DFT results

compound	space group	theory	C13 [GPa]	C33 [GPa]	C44 [GPa]	Poisson's ratio ν_H in the Hill approximation	longitudinal sound velocity v_l (polycrystalline) [km/s]	shear sound speed (polycrystalline) [km/s]
Ga1 N1 Zr2	R3m, No. 160	GGA-PBEsol	97.98	261.3	98.77	0.245	6.327	3.678